DFT results

| formula | symmetry | functional | resistivity times mean free path along worst axis [×10⁻¹⁶ Ω m²] |
|---|---|---|---|
| Zr$_2$Ti$_2$SbAs | I4mm | r2SCAN | 49.7 |